At the DFT-PBEsol level, a cluster of 2 Au atoms on the bare RuAl(110) surface (lowest heaped or upright form) shows a shortest Au-Au distance within the cluster of 2.50 Å, a shortest distance to a surface Ru atom of 2.60 Å, a net Bader charge on the cluster of -0.61 e, a net Hirshfeld spin moment on the cluster of 0.0 μB and an adhesion energy against the free cluster frozen in this shape (positive if bound) of 3.13 eV.